First-principles data

When P on S's site in Ge4Se3S in P-1 (an ordered alloy, in the growth that favours it most, with chemical potentials relative to the elements of -0.09 eV for P and -0.6 eV for S) is calculated with r2SCAN+rVV10 with HSE06 band edges (remark: not checked against measurements), the defect formation energy at the valence band maximum (q = +1) is 1.26 eV, the defect formation energy at the valence band maximum (q = -1) is 1.12 eV and the E_form (EF at midgap) is 0.39 eV.
We ran HSE06 (relaxed in HSE06) on Cl_i in a-In-Zn-O (In:Zn = 1:3) (EF at the CBM, referenced to ½Cl2) (remark: a learned potential made the glass; not checked against measurements) and found that its site-to-site standard deviation of the formation energy in charge state -1 is 0.25 eV.
We ran PBEsol on r2SCAN geometries on vacancy-mediated Ti diffusion in Ni2Al3 in P-3m1, No. 164 (substituting for Al, as a complex with a vacant Al site) (remark: not checked against measurements; an upper bound; activation energies built on it missed their lab check) and found that its Em in the (001) plane is 0.72 eV, its upper bound on the barrier to 3D long-range migration, Em is 1.06 eV and its energy of the highest solute–vacancy exchange transition state above the lowest-energy solute–vacancy pair is 0.61 eV.
We ran r²SCAN on Re diffusion in bulk Ru (remark: this method missed its lab check) and found that its activation energy for migration of the Re–vacancy pair on Ru sites is 2.46 eV.